Computed values

We ran r2SCAN+rVV10 on a 180° (11-20) domain wall in the R3c phase of LiNbO3 (the Y wall, at -1% biaxial strain across the polar axis) and found that its mean bond length of Li (inside a domain) is 2.111 Å, its mean bond length of Nb (inside a domain) is 2.001 Å, its mean bond length of Li (at the wall) is 2.122 Å, its mean bond length of Nb (at the wall) is 1.989 Å, its mean bond length of Li (at the moving wall's transition state) is 2.129 Å and its mean bond length of Nb (at the moving wall's transition state) is 1.989 Å.